| formula | case | functional | remark | avg. ESP at layer 8 atoms minus avg. ESP at layer 7 atoms (bottom-up numbering) [mV] |
|---|---|---|---|---|
| few-layer MoSe2 (8 layers, stacked AbA/BcB/CaC/AbA/BcB/CaC/AbA/BcB) | anion positions in capital letters, lowest atomic plane first | HSE06 on r²SCAN+rVV10 geometries | not checked against measurements | -54.1 |